Relaxed structures from a DFT study of these cases:
- cleavage on the (10-10) plane of Cd (P63/mmc)
- the (10-10) surface of Cd (P63/mmc); cut between atomic planes 1.71 Å apart

They can include metastable forms, forms that only their symmetry keeps from distorting, and reference structures, such as a clean host or a free molecule. Many lattices were held, and may come from another functional. Learned potentials proposed many of the starting structures, and made any amorphous part.

A slab (12 Cd atoms), relaxed in r2SCAN with the first 2 atoms held:
12
Lattice="2.9596 0 0 0 5.8042 0 0 0 27" pbc="T T F"
Cd 0 4.353 13.085
Cd 1.48 1.451 13.939
Cd 0 1.451 5.971
Cd 0 4.353 7.766
Cd 1.48 1.451 8.672
Cd 1.48 4.353 10.473
Cd 0 1.451 11.312
Cd 1.48 4.353 15.712
Cd 0 1.451 16.551
Cd 0 4.353 18.352
Cd 1.48 1.451 19.259
Cd 1.48 4.353 21.053

A slab (12 Cd atoms), relaxed in r2SCAN with the first 4 atoms held:
12
Lattice="2.9596 0 0 0 5.8042 0 0 0 26.2" pbc="T T F"
Cd 0 4.353 11.376
Cd 1.48 1.451 12.231
Cd 1.48 4.353 13.939
Cd 0 1.451 14.794
Cd 0 5.189 6.335
Cd 1.48 2.108 6.665
Cd 1.48 4.441 8.849
Cd 0 1.511 9.466
Cd 0 4.294 16.704
Cd 1.48 1.363 17.321
Cd 1.48 3.696 19.505
Cd 0 0.615 19.835

A slab (12 Cd atoms), relaxed in r2SCAN with the first 4 atoms held:
12
Lattice="2.9596 0 0 0 5.8042 0 0 0 26.2" pbc="T T F"
Cd 0 4.353 11.376
Cd 1.48 1.451 12.231
Cd 1.48 4.353 13.939
Cd 0 1.451 14.794
Cd 2.958 4.389 6.243
Cd 1.473 1.485 6.621
Cd 1.481 4.375 8.851
Cd 0.001 1.466 9.447
Cd 2.952 4.346 16.721
Cd 1.488 1.445 17.317
Cd 1.483 4.365 19.549
Cd 0 1.47 19.923

A slab (24 Cd atoms), relaxed in r2SCAN with the first 8 atoms held:
24
Lattice="2.9596 0 0 0 11.6083 0 0 0 26.2" pbc="T T F"
Cd 0 4.353 11.376
Cd 0 10.157 11.376
Cd 1.48 1.451 12.231
Cd 1.48 7.255 12.231
Cd 1.48 4.353 13.939
Cd 1.48 10.157 13.939
Cd 0 1.451 14.794
Cd 0 7.255 14.794
Cd 0 4.353 6.251
Cd 0 10.157 6.251
Cd 1.48 1.451 6.64
Cd 1.48 7.255 6.64
Cd 1.48 4.353 8.857
Cd 1.48 10.157 8.857
Cd 0 1.451 9.458
Cd 0 7.255 9.458
Cd 0 4.353 16.712
Cd 0 10.157 16.712
Cd 1.48 1.451 17.313
Cd 1.48 7.255 17.313
Cd 1.48 4.353 19.529
Cd 1.48 10.157 19.529
Cd 0 1.451 19.919
Cd 0 7.255 19.919

A slab (24 Cd atoms), relaxed in r2SCAN with the first 8 atoms held:
24
Lattice="2.9596 0 0 0 11.6083 0 0 0 29.6" pbc="T T F"
Cd 0 4.353 13.085
Cd 0 10.157 13.085
Cd 1.48 1.451 13.939
Cd 1.48 7.255 13.939
Cd 1.48 4.353 15.648
Cd 1.48 10.157 15.648
Cd 0 1.451 16.502
Cd 0 7.255 16.502
Cd 0 4.876 7.781
Cd 1.48 2.329 8.015
Cd 1.48 7.318 8.573
Cd 0 11.521 8.726
Cd 1.48 4.435 10.502
Cd 1.48 9.725 10.482
Cd 0 1.737 11.258
Cd 0 7.124 11.313
Cd 0 4.484 18.274
Cd 0 9.871 18.329
Cd 1.48 1.884 19.105
Cd 1.48 7.173 19.086
Cd 0 0.087 20.861
Cd 1.48 4.29 21.015
Cd 1.48 9.279 21.572
Cd 0 6.732 21.806

A slab (24 Cd atoms), relaxed in r2SCAN with the first 8 atoms held:
24
Lattice="2.9596 0 0 0 11.6083 0 0 0 26.2" pbc="T T F"
Cd 0 4.353 11.376
Cd 0 10.157 11.376
Cd 1.48 1.451 12.231
Cd 1.48 7.255 12.231
Cd 1.48 4.353 13.939
Cd 1.48 10.157 13.939
Cd 0 1.451 14.794
Cd 0 7.255 14.794
Cd 0 10.691 6.065
Cd 1.48 8.144 6.421
Cd 1.48 1.524 6.854
Cd 0 5.692 7
Cd 1.48 3.918 8.773
Cd 1.48 10.277 8.807
Cd 0 7.544 9.55
Cd 0 1.331 9.608
Cd 0 4.473 16.562
Cd 0 9.868 16.62
Cd 1.48 1.886 17.397
Cd 1.48 7.135 17.363
Cd 0 0.112 19.17
Cd 1.48 4.281 19.315
Cd 1.48 9.269 19.749
Cd 0 6.721 20.105
